Formula & System & Functional & Remark & BE(Cu 2p3/2) relative to the Fermi edge with single-line experimental calibration [eV] & Cu 2p3/2 core-level shift with respect to the substrate line [eV] & Cu 2p3/2 BE shift from the substrate line (initial-state part only) [eV] & Relaxation contribution to the Cu 2p3/2 chemical shift with respect to the substrate peak [eV] \\
\hline
pristine copper (111) substrate & surface Cu atom (bonded to 9 Cu, and to Cl of the adsorbate; level with the adsorbate-free surface's top heavy atom) beside intact adsorbed BCl2, surface coverage 1.14 nm⁻² & r2SCAN ΔSCF on r2SCAN+rVV10 geometries & its lab check passed, but had no case like this & 932.55 & -0.25 & -0.39 & 0.14 \\